Simulation summary

formula & space group & case & method & remark & result \\
\hline
hydroxylated α-cristobalite SiO$_2$(101) with 4.9 single silanols per nm² & - & etch step (*O)SiF3 + HF(g) + H2O(g) → *OH + H2O(g) + SiF4(g) (HF breaking the last Si-O back bond, with H2O as the proton's relay; once the site has reacted with 2 HF), 1.63 nm² slab cell & HSE06-D3(BJ)//r²SCAN+rVV10 & r2SCAN+rVV10 missed its lab check on barriers & E$_a$ from the adsorbed state 1.09 eV; energy of the TS referenced to the separated reactants -0.20 eV; E$_{TS}$ − E$_{products}$(ads) 0.77 eV; largest cumulative energy rise from any state to a later one on the reaction and desorption pathway 1.26 eV \\
the gas-phase insertion SiH(N(CH3)2)3 + SiF2 → CH3N(CH3)Si(N(CH3)2)(SiHF2)N(CH3)CH3 & - & - & ωB97X-D3(BJ) & - & Si–H bond distance (reacting bond, first reactant) 1.49 angstrom; MBO of the reacting Si–H bond in reactant 1 0.97; Si Hirshfeld charge (first reactant) 0.41 e \\
uncovered (110) surface of GeO$_2$ with the rutile structure & - & ordered monolayer of the amine C4H11N (R-NH2 → RNH2*, R = butyl), 3-molecule cell, 4.2 molecules/nm² & rev-vdW-DF2 & sensitive to the slab's thickness; not every molecule is bonded to the surface & number of gauche defects in the chains 1 per cell; mean count of surface attachment bonds 0.67 per molecule; average N(molecule)–Ge(surface) bond distance 2.07 angstrom \\
dissociation of adsorbed Rh(CH$_2$CHCH$_2$)(CO)$_2$ into adsorbed Rh(CH$_2$CHCH)(CO)$_2$ and adsorbed H on Si-terminated MnP-type RhSi(011) (axes b < a < c) precovered with 12.6 Si atoms/nm² & - & slab cell with a surface area of 1.58 nm² & harmonic transition-state theory on RPBE//rev-vdW-DF2 & an adsorbed state may be short-lived; the surface itself rearranges; the search may have missed a lower arrangement of the layer; may be too fast, as any rise to the separated fragments isn't counted & base-10 logarithm of the forward reaction rate constant in s⁻¹ at 200 °C -0.4; base-10 logarithm of the forward reaction rate constant in s⁻¹ at 300 °C 1.9; base-10 logarithm of the forward reaction rate constant in s⁻¹ at 400 °C 3.6 \\
Ge(100)-(2×1), with one SH and one H on each dimer, and every SH on the same side of the row & - & band of the rock of CH3 bonded to N (mixed with the antisymmetric N-C stretch of CH3 bonded to N; the 3rd highest in wavenumber of 3 such; 6 modes per cell) at the reacting site after the step S-H* + Hf(NMe2)4 → S-Hf(NMe2)3* + HNMe2, 1.3 nm² cell & rev-vdW-DF2 & the product may have lower forms & harmonic freq. (intensity-weighted avg.) 1051 cm⁻¹ \\
gas-phase unimolecular decomposition of the MoF$_5$(NiPr$_2$) cation to MoF$_4$(NiPr$_2$) + F⁺ & - & - & ωB97M-V//ωB97X-D3(BJ) & not checked against measurements; the ion is at best metastable & 0 K dissociation energy 11.54 eV \\
amorphous Si3N4 with 4.3 NH2 and 4.3 NH per nm² & - & etch step (*N)SiF3 + HF(g) + HF(g) → *NH + HF(g) + SiF4(g) (HF breaking the last Si-N back bond, with a second HF as the proton's relay; once the site has reacted with 2 HF), at the Si that starts bonded to F at 1.57, F at 1.58, F at 1.59 and N at 1.68 Å, whose 1.68 Å bond breaks, 1.16 nm² cell & RPBE//r²SCAN+rVV10 & not checked against measurements; its edge-sharing tetrahedra may be unusually reactive; one patch of a glass that a learned potential made; one site of one small amorphous model; the reference surface relaxed to a lower form; the surface is metastable, as it has a lower form & net energy change from isolated reactants to isolated products -1.15 eV \\
SiH$_3$SiH$_2$SiH$_2$ adsorbed on a silicon-terminated Mo$_3$Si(110) slab precovered with 14.8 fluorine atoms per nm² & - & slab cell with a surface area of 1.35 nm² & rev-vdW-DF2 & this method missed its lab check on clean surfaces; the surface itself rearranges; the layer rearranges into a lower form than its reference; an adsorbate has partly split; the layer has a lower arrangement that the search missed; may include a further rebuilding of the surface & E$_{ads}$ − E$_{ads}$(clean surface), positive if weaker 1.60 eV \\
reaction Rh(acac)(cod)* → Rh(cyclo[CCH2CH2CHCHCH2CH2CH])(acac)* + H* on Rh(211) precovered with 7.9 O per nm² & - & 1.78 nm² cell, acac: acetylacetonate, cod: 1,5-cyclooctadiene & RPBE//rev-vdW-DF2 & the surface itself rearranges; the clean surface was searched harder than the layer; it binds differently on the clean surface & coverage-induced shift of the transition-state energy from its clean-surface value, both relative to the gas phase 1.75 eV \\
AgAlP$_2$Se$_6$ monolayer, CuInP$_2$S$_6$ structure type & - & zero polar displacement, clamped to the polar-phase cell & LDA & not checked against measurements; it has no polar well & ΔE relative to the polar state 0.0 meV per 10-atom cell \\
C on O's site with added H near the interface of amorphous Al2O3 on β-Ga2O3(-201) & - & site 0.8 Å deep in the β-Ga$_2$O$_3$ layer from interface 1 & HISS & one site in one model; the passivant doesn't stay bonded at the defect; not checked against measurements & energy required to remove the H atom to a free neutral atom at fixed defect charge +1 3.88 eV \\
gas-phase proton-transfer reaction SiCl$_4$ + CH$_3$C(O)OH → SiCl$_3$OC(CH$_3$)(O) + HCl & - & - & transition-state theory with Eckart tunneling on PBE0-D3(BJ)//ωB97X-D3(BJ) & the same calculation in ωB97M-V missed its lab check on rates; part of the path wasn't followed, so the barrier may be higher & log10 of the high-pressure-limit rate constant (cm³ molecule⁻¹ s⁻¹) at 100 °C -22.4; log10 of the high-pressure-limit rate constant (cm³ molecule⁻¹ s⁻¹) at 200 °C -20.8; log10 of the high-pressure-limit rate constant (cm³ molecule⁻¹ s⁻¹) at 300 °C -19.8; log10 of the high-pressure-limit rate constant (cm³ molecule⁻¹ s⁻¹) at 400 °C -19.0 \\
diamond cubic Si & Fd-3m & Bi on Si's site next to Zn on Si's site, charge 0, spin 1/2, about Cs symmetry, nucleus: Si with 1 Zn at 2.33 Å and 3 Si at 2.33 to 2.35 Å, 4.03 Å from the atom with the most spin, mean of 2 alike & HSE & probably depends on the cell's size; rough, as it's sensitive to the k-mesh; the isotropic part lacks core polarization & weakest principal silicon-29 hyperfine coupling -1.32 MHz; ²⁹Si principal hyperfine coupling constant (intermediate in magnitude) -2.14 MHz; ²⁹Si principal hyperfine coupling constant of largest magnitude -19.0 MHz \\
InGaZnO4 & P2/m & N on O's site next to Zn on Ga's site, with its cations ordered, on the O site with 1 Ga + 3 In neighbours at a mean 2.15 Å, net spin 1 μB at charge +3 and 2 μB at charge +2, in a metastable form at charge +2 & DD-r²SCAN & it has rearranged away from the named sites; an unsure charge correction; such values missed their lab check & energy released on relaxing charge state +3 from the equilibrium geometry of charge state +2 to its own 1.17 eV; Huang–Rhys factor in charge state +3, starting from the geometry of charge state +2 47; effective phonon energy ħΩ in charge state +3, along the +3/+2 configuration coordinate 21 meV; effective phonon energy ħΩ in charge state +2, along the +3/+2 configuration coordinate 20 meV; luminescence band width at 0 K for capture of a hole by the defect with charge +2 0.46 eV \\
gas-phase dissociation Si(OMe)3(acac)⁻ → Si(OMe)3 + acac⁻ & - & acac: acetylacetonato & ωB97M-V//ωB97X-D3(BJ) & not checked against measurements & 0 K dissociation energy 2.57 eV \\
bare AlN(10-10) & - & O atom (bonded to C, and to Al of the surface; O-C 1.21 Å, O-surface Al 1.87 Å; one of 2 alike) of intact adsorbed Mo(CO)6, coverage 1.08 per nm² & PBEsol ΔSCF on r²SCAN+rVV10 geometries & its lab check passed, but had no case like this; a bond of the surface opens & E$_B$(O 1s) (adsorbate-free surface E$_{vac}$ = 0, calibrated to one experimental line) 538.06 eV \\